First-principles data

Q: What does PBEsol give for Al5Ti3 (space group Pmmm, orthorhombic) (-2% uniaxial strain along [100])?
A: The unit-cell edge length a is 3.810 Å, the lattice parameter b is 4.029 Å, the cell length c is 8.107 Å, the density is 3.717 g/cm^3, the mean nearest-neighbour distance is 2.729 Å and the d_min(Al–first shell) is 2.695 Å.

Q: What does LDA give for a two-dimensional crystal of Cs2O?
A: The EA is 1.3 eV.

Task: estimate the PBEsol result for CrLaO3 (space group R-3c, rhombohedral) (+1.5% uniaxial strain along [0001], other dimensions held).
Answer: net spin moment 0.0 μB/atom

Task: estimate the PBEsol result for As2GaIn5P4 (space group P1, triclinic) (-1% uniaxial strain along [010]).
Answer: me* 0.04 m₀

Q: What does r2SCAN give for CoCl2 (space group I-42d) (remark: not the ground state)?
A: The maximum local spin moment is 2.594 μ_B.
Experimentally, CoCl2 (rhombohedral, R-3m) has an ordered moment of 3.1 μB (for Co, neutron diffraction).

Q: What does rev-vdW-DF2 give for Cu3S2Se (space group P-6m2, hexagonal) (+2.4% uniaxial strain along [0001])?
A: The D(E) averaged from about 0.4 eV below to about 0.4 eV above EF is 0.304 states/eV per atom.

Q: What does PET-OMat-S (machine-learned potential) give for AsIn3PSb (space group P3m1, trigonal)?
A: The incompressibility is 45 GPa.

Task: estimate the rev-vdW-DF2 result for Ge2Sc2Te5 (space group P-3m1, trigonal) (+0.8% biaxial strain in the (0001) plane).
Answer: energy difference ΔE with respect to the unstrained lattice 0.867 meV per atom and average in-plane stress (tensile positive) 0.643 GPa

Q: What does MACE-MPA-0 (machine-learned potential) give for ordered Cd0.25Mg0.75O (space group P3m1, trigonal)?
A: The Voigt–Reuss–Hill shear modulus is 35.76 GPa, the Hill-averaged Young's modulus is 95.97 GPa, the single-crystal elastic constant C11 is 150.5 GPa, the single-crystal elastic constant C12 is 76.51 GPa, the single-crystal elastic constant C13 is 74.14 GPa and the single-crystal elastic constant C33 is 159.7 GPa.

Task: estimate the HSE06@PBE result for cubic O3PbZr (started as Pm-3m).
Answer: calculated Eg (direct) 3.499 eV

Task: estimate the PBEsol result for a sheet of Hf2Zr2Se4Te3S (+1% uniaxial strain along a shortest lattice vector).
Answer: in-plane transverse strain -0.245 %

Q: What does PBEsol give for SnSi6Ge7 (space group R3m) (-1% uniaxial strain along [0001])?
A: The unit-cell edge length a is 3.975 Å, the cell length c is 67.63 Å, the density is 4.283 g/cm^3, the mean nearest-neighbour distance is 2.397 Å, the d_min(Ge–first shell) is 2.364 Å and the maximum first-shell Ge–neighbour separation r_max is 2.616 Å.